Crystal; System; Method; Remark; Principal ²⁹Si hyperfine value (smallest in size) [MHz]; Principal ²⁹Si hyperfine value (middle in size) [MHz]; Principal ²⁹Si hyperfine value (largest in size) [MHz]
4H-silicon carbide; beryllium on the silicon site adjacent to titanium on the silicon site, 4H polytype, charge 0, spin 1, on the hexagonal site of Si and the quasi-cubic site of Si, about Cs symmetry, nucleus: Si with 4 C at 1.87 to 1.90 Å, 1.87 Å from the atom with the most spin, mean of 2 alike; HSE06; "rough, as it's sensitive to the k-mesh; the isotropic part lacks core polarization"; 9.96; 13.5; 14.3